Simulation summary

ωB97X-D3(BJ) run on gaseous SnF3I⁻, doublet, anion of: trifluoroiodotin finished: largest F–Sn–I bond angle = 153 deg